First-principles data

migration of P atoms through the bulk rhodium lattice | r²SCAN (remark: this method missed its lab check) | migration barrier of the pair of substitutional P and a vacancy on Rh sites: 0.74 eV | migration barrier of the P interstitial or interstitialcy: 2.13 eV